Simulation summary

Calculations on Mg4 Sr3 Y1 (space group P4/mmm, #123) with DFT-r2SCAN (remark: without LO-TO splitting) yield a highest zone-center phonon of 198 cm-1.

Calculations on Ga1 Ru2 Zn1 (space group I4/mmm, #139) with DFT-PBEsol yield a volume of 14 Å³/atom.